vacancy on the Ga site near the interface of SiO₂ on both polar surfaces of Al₀.₂₅Ga₀.₇₅N, 5.8 Å into the Al0.25Ga0.75N from interface 1, the metal face, (0001), of Al0.25Ga0.75N against SiO2, at a site bonded to 4 N, Fermi level at the VBM of Al0.25Ga0.75N, against α-Ga by r2SCAN (remark: one site in one model; the defect moves or rebonds away from this site; not converged with the cell's size; an unsure charge correction; not checked against measurements) → E_form(q = +4) 6.91 eV
MgZn7Se8 (F-43m), Pt on Mg's site, an ordered alloy by r2SCAN → QTAIM charge of the Pt atom with the defect in the 0 charge state 0.08 e, QTAIM charge of the Pt atom with the defect in the -1 charge state -0.10 e, QTAIM charge of the Pt atom with the defect in the -2 charge state -0.36 e
amorphous oxide of In and Zn in the atomic ratio 1:2, O atom (bonded to 2 In and 2 Zn at 1.95 to 2.28 Å), no defects, quench #7 by LAK on r2SCAN geometries (remark: such values missed their lab check; a learned potential made the glass; the sign means little, as η is near 1) → NQCC C_Q for ¹⁷O -2.86 MHz
a single P adatom on Al(110) by r2SCAN+rVV10 (remark: this method missed its lab check on barriers) → minimum activation energy for surface diffusion by hopping 0.672 eV
the reaction WCl6* + H* → WCl5* + HCl* on Si-terminated tetragonal WSi2(112) precovered with 7.2 H per nm², 1.24 nm² cell by rev-vdW-DF2 (remark: the layer rearranges into a higher form than its reference, and a lower one may exist) → W-Cl bond length in the transition state (breaking bond) 3.63 Å, Cl···H distance in the TS geometry (bond making) 1.39 Å, absolute value of the transition-state imaginary frequency, frozen slab 81 cm-1, net charge on the adsorbate at the saddle point (Bader partitioning) -0.76 e, zero-point energy contribution to the forward activation barrier -0.07 eV
wurtzite GaN (P63mc), Rh on Ga's site, charge -1, spin 3/2, about C3v symmetry, nucleus: Ga with 4 N at 1.90 to 1.96 Å, 3.2 Å from the atom with the most spin, mean of 3 alike by DD-PBE0 on HSE06 geometries (remark: the isotropic part lacks core polarization) → isotropic hyperfine parameter a(⁶⁹Ga) -0.45 MHz, axial hyperfine coupling constant b of ⁶⁹Ga (with A∥ = a + 2b) -0.60 MHz
HfZrO4 (Cmmm), Rh on Hf's site by HSE06 (remark: less sure for a partly filled d or f shell; an unsure finite-size correction; the host's gap may be too narrow) → trap level Et − Ev (5−/3−) 4.96 eV, trap depth Ec − Et (5−/3−) 0.40 eV
amorphous InGaZnO₄ (a-InGaZnO₄), O atom (bonded to 2 Ga and 1 Zn; 3.41 Å from the defect) at an O vacancy with one H 3.5 Å away (charge -1; as H on metal; the missing O was bonded to 3 In and 1 Zn; the metals nearest to the vacant site are Zn at 1.5 Å, Zn at 1.7 Å, Zn at 1.8 Å, Zn at 2.4 Å and Zn at 3.2 Å) by r2SCAN (remark: not checked against measurements; a learned potential made the glass; metals trap two of the electrons, and in HSE06 such forms are almost never as stable as charge +1; includes a lasting rearrangement of the glass; without the cell's charged background, about 0.2 eV higher per unit of positive charge; with the core hole its sign may differ) → O 1s XPS binding energy shift (initial-state approximation) referenced to the mean of all O sites in the defect-free film -0.53 eV, initial-state O 1s core-level binding energy shift relative to the same atom in the defect-free structure 0.06 eV
OsAl (Pm-3m, no. 221), free-standing (110) nanofilm (thickness 0.42 nm), number of atomic layers N = 2 by r2SCAN → relaxed d_1,2 (top layer = 1) 2.161 Å
substitutional nitrogen (N_O) with additional hydrogen near the a-SiO₂/a-InGaZnO₄ heterointerface, depth in a-InGaZnO₄ = 1.1 Å, relative to interface 2 by HSE06 (remark: one site in one model; includes a wider rearrangement of the stack; not checked against measurements) → energy released on binding a free H atom, with the defect in charge state +1 both before and after 3.92 eV
β-Si₃N₄ (P6₃/m, no. 176), Al-H pair (Al_Si–Hᵢ), total magnetization (μB): 0 for q = 0, 1 for q = -1, metastable minimum for q = -1 by DD-r2SCAN (remark: one charge is never the lowest (negative U)) → configuration-coordinate difference ΔQ between the q = 0 and q = -1 equilibrium geometries 2.05 amu^½ Å, maximum atomic displacement between charge states 0 and -1 0.19 Å
amorphous In-Ga-Zn-O (In:Ga:Zn = 3:2:1), Zn atom (neighbours O at 1.86, 1.89 and 1.97 Å; nearest metal In at 3.06 Å; 2.17 Å from the defect) at an O vacancy with one H 3.4 Å away (charge 0; as H on metal; the missing O was bonded to 2 In and 2 Ga; the metals nearest to the vacant site are Ga at 1.9 Å, In at 2.0 Å, Zn at 2.2 Å, Ga at 2.9 Å and Zn at 3.7 Å) by r2SCAN (remark: a learned potential made the glass; this form is never the stable one in HSE06) → s-projected atomic spin population (PAW sphere) 0.007 electrons, p contribution to the atom's net spin in its projector augmented-wave (PAW) sphere 0.009 electrons, net spin of d character in the atom's projector augmented-wave sphere 0.005 electrons
amorphous In-Ga-Zn-O (In:Ga:Zn = 2:1:1), O atom (neighbours Zn at 1.90 Å (which has 4 O), Zn at 1.96 Å (4 O), Zn at 1.97 Å (3 O), In at 2.19 Å (6 O); H at 2.14 Å; 2.02 Å from the defect) at an O vacancy with one H 3.1 Å away (charge -1; as H on metal; the missing O was bonded to 1 Ga and 2 Zn; the metals nearest to the vacant site are Zn at 1.6 Å, Ga at 1.6 Å, Zn at 2.2 Å, Zn at 2.6 Å and In at 3.3 Å) by r2SCAN ΔSCF (remark: not checked against measurements; a learned potential made the glass; the structure isn't a minimum in HSE06; it may ionize in a larger cell; metals trap two of the electrons, and in HSE06 such forms are almost never as stable as charge +1; without the cell's charged background, about 0.2 eV higher per unit of positive charge) → O 1s core-level binding energy shift relative to the O average in the defect-free film -0.45 eV
4H-SiC, Cl-Ti pair (Cl_C–Ti_Si), 4H polytype, charge +1, spin 1, on the quasi-cubic site of C and the quasi-cubic site of Si, about Cs symmetry, nucleus: Si with 4 C at 1.88 to 1.90 Å, 5.68 Å from the atom with the most spin by DD-PBE0 on HSE06 geometries (remark: the ground state is unsure; the isotropic part lacks core polarization) → ²⁹Si Fermi contact term -43.4 MHz, b(²⁹Si) (A∥ = a + 2b) -0.98 MHz
pristine Si(001)(2×1), band of the rock of GeH2 bonded to two Ge (mixed with the rock of GeH2 bonded to Ge; one mode per cell) at the reacting site after the step Ge2H6(g) → Ge2H5* + H* (at neighbouring atoms of two dimers in one row (bare Si and bare Ge)), simulation cell of 2.4 nm² by rev-vdW-DF2 (remark: not checked against measurements; the product may have lower forms; less sure, as it couples to atoms that were held) → IR intensity per cell with the field normal to the surface 0.0 km/mol
amorphous oxide of Ga and Zn in the atomic ratio 1:5, Zn atom (bonded to 4 O; 2.86 Å from the defect) at interstitial H (charge +1; as a hydroxyl; nearest metals Zn at 2.4 Å, Zn at 2.5 Å, Zn at 2.6 Å, Zn at 2.8 Å and Zn at 2.8 Å) by r2SCAN (remark: such values missed their lab check; a learned potential made the glass) → ⁶⁷Zn quadrupole coupling constant (C_Q) 8.3 MHz, EFG tensor asymmetry 0.49